DFT results

Compound	Symmetry	Method	Remark	Result
ordered Mg0.5Cd0.5HOF	Pm, no. 6	mTASK	doubtful	hole mass (harmonic mean over directions) 2.111 m_e
In2SnTe5	P1, no. 1	mBJ	-	hole mass (harmonic mean over directions) 0.552 m_e
Ag3Au3H4F2	Cm, no. 8	vdW-DF2	-	hole mass (harmonic mean over directions) 1.108 m_e
magnesium hexafluorostannate	P312, no. 149	r2SCAN+D3(BJ)	doubtful	hole mass (harmonic mean over directions) 3.528 m_e
CsKAuBi	Ama2, no. 40	r2SCAN+D3(BJ)	doubtful	hole mass (harmonic mean over directions) 1.105 m_e
ordered K2Si0.5Ge0.5P2	I222, no. 23	SCAN+rVV10	-	hole mass (harmonic mean over directions) 1.032 m_e
CaNbNO2	P4mm, no. 99	TASK	doubtful	hole mass (harmonic mean over directions) 0.659 m_e
Ra4BiP3H4	R3m, no. 160	AM05+SOC	-	hole mass (harmonic mean over directions) 0.180 m_e
SrRhO6I	P312, no. 149	r2SCAN	-	hole mass (harmonic mean over directions) 3.547 m_e
CsLiSe	P4/nmm, no. 129	LDA	-	hole mass (harmonic mean over directions) 0.891 m_e; shear modulus (Hill average) 14.52 GPa; Young's modulus (Hill average) 36.55 GPa; elastic constant C11 46.31 GPa; elastic constant C12 12.35 GPa
ScNbO4	C2/m	LDA	doubtful	hole mass (harmonic mean over directions) 5.116 m_e
CsVCl6	C2/m	r2SCAN	doubtful	hole mass (harmonic mean over directions) 2.161 m_e
Na2LaYSe4	P2/m	MGGAC	-	hole mass (harmonic mean over directions) 0.768 m_e
Ga4AlAs3N2	C2, no. 5	PBEsol	-	hole mass (harmonic mean over directions) 0.877 m_e; shear modulus (Hill average) 57.07 GPa; Young's modulus (Hill average) 144.2 GPa; highest zone-centre vibration of the computed cell 583.8 cm⁻¹; energy of mixing from Ga4AlN5 and Ga4AlAs5 in the I-4 structure 152.1 meV/atom; Poisson's ratio (Hill average) 0.263
PoCl	C2/m	r2SCAN+D3(BJ)	doubtful	hole mass (harmonic mean over directions) 1.544 m_e
BaSr2BPO3	P63mc, no. 186	MS-PBEl	doubtful	hole mass (harmonic mean over directions) 1.211 m_e